{"formula": "CsH (101̄0)", "sg": "P6₃/mmc", "case": "18.6 Å film", "xc": "LDA", "electron affinity (EA) [eV]": 0.7}
{"formula": "ordered Rb₀.₅K₀.₅C (010)", "sg": "Pnma", "case": "5.7 Å film", "xc": "r2SCAN", "electron affinity (EA) [eV]": 0.5}
{"formula": "AlSe", "sg": "P6₃mc", "case": "two-dimensional (2D) nanosheet, 2 layers", "xc": "rev-vdW-DF2", "electron affinity (EA) [eV]": 4.1}
{"formula": "B1 ZnO (110)", "case": "9.1 Å film", "xc": "LAK", "electron affinity (EA) [eV]": 4.8, "lab value": "ZnO (P63mc): electron affinity 4.35 eV (approximate)"}
{"formula": "BaMgBiH", "sg": "P4/nmm", "case": "(101) surface, 8.4 Å film", "xc": "HSE06", "electron affinity (EA) [eV]": 3.0}
{"formula": "ScOBr", "case": "neutral point defect Vac_{O} in a sheet, 24-atom cell", "xc": "TASK", "electron affinity (EA) [eV]": 3.5}
{"formula": "Sr₂ScNbO₆ (010)", "sg": "P2₁/c", "case": "11.4 Å film", "xc": "r2SCAN", "electron affinity (EA) [eV]": 2.7}
{"formula": "YScN₂ (110)", "sg": "I4₁/amd", "case": "13.3 Å film", "xc": "r2SCAN", "electron affinity (EA) [eV]": 2.3}
{"formula": "In₂TeMoO₈ (010)", "sg": "Cmmm", "case": "10.4 Å film", "xc": "HSE06", "electron affinity (EA) [eV]": 5.3}
{"formula": "ordered Ba₀.₅Sr₀.₅WO₄ (100)", "sg": "I4̄m2", "case": "3.9 Å film", "xc": "r²SCAN+rVV10", "electron affinity (EA) [eV]": 2.1}
{"formula": "Mo₃S₂Se₄", "case": "two-dimensional (2D) nanosheet", "xc": "EV93", "remark": "doubtful", "electron affinity (EA) [eV]": 3.3}
{"formula": "ZrNH (110)", "sg": "F4̄3m", "case": "7.0 Å film", "xc": "HISS", "electron affinity (EA) [eV]": 2.1}
{"formula": "EuFCl (100)", "sg": "P4/nmm", "case": "8.0 Å film", "xc": "PBEsol", "electron affinity (EA) [eV]": 1.7}
{"formula": "MgV₂O₂F₈", "sg": "C2/m", "case": "two-dimensional (2D) nanosheet, 2 layers", "xc": "HISS", "electron affinity (EA) [eV]": 5.5}
{"formula": "ScAgSe₂ (101̄0)", "sg": "P3̄m1", "case": "10.0 Å film", "xc": "r2SCAN", "electron affinity (EA) [eV]": 4.5}
{"formula": "BaAu2Si", "sg": "I41/amd", "case": "(110) surface, 3.8 Å film", "xc": "LDA", "electron affinity (EA) [eV]": 3.6}
{"formula": "ScAgTe₂ (001)", "sg": "P4̄2₁m", "case": "13.7 Å film", "xc": "mBEEF", "electron affinity (EA) [eV]": 4.3}
{"formula": "K₂IrBr₆ (001)", "sg": "C2/m", "case": "17.8 Å film", "xc": "HSE06", "remark": "doubtful", "electron affinity (EA) [eV]": 5.7}
{"formula": "chalcopyrite BeGeAs₂ (110)", "case": "11.4 Å film", "xc": "HSE06", "electron affinity (EA) [eV]": 4.5}
{"formula": "Ge₂PtS₂Te₂", "sg": "C2/m", "case": "two-dimensional (2D) nanosheet, 3 layers", "xc": "BEEF-vdW", "electron affinity (EA) [eV]": 5.4}
{"formula": "ordered In₀.₂₅Ga₀.₇₅Te₀.₂₅Se₀.₇₅", "sg": "Cm", "case": "two-dimensional (2D) nanosheet, 2 layers", "xc": "LDA", "remark": "doubtful", "electron affinity (EA) [eV]": 4.7}
{"formula": "HgZn₂Te₃ (112̄0)", "sg": "P3m1", "case": "6.6 Å film", "xc": "HSE06@PBE", "electron affinity (EA) [eV]": 3.5}
{"formula": "ordered Cd₀.₆Zn₀.₄S₀.₆Te₀.₄ (100)", "sg": "I4̄m2", "case": "4.2 Å film", "xc": "HSE06", "electron affinity (EA) [eV]": 3.3}
{"formula": "GeO₂ (100)", "sg": "C2/m", "case": "13.7 Å film", "xc": "HSE06", "electron affinity (EA) [eV]": 5.4}